Computed values

formula & method & remark & ΔH‡(298 K), single step [kJ mol⁻¹] \\
\hline
gas-phase reaction RhO2 → Rh + O2 & r2SCAN-D4//PBE0-D3(BJ) & the same calculation in ωB97M-V missed its lab check on main-group barriers; the saddle lies below the separated products & 311.6 \\
the gas-phase reaction Al(C2H5)2(CH3O) → AlH(C2H5)2 + HCHO & r2SCAN-D4//PBE0-D3(BJ) & the same calculation in ωB97M-V missed its lab check on main-group barriers; the saddle lies below the separated products & 179.4 \\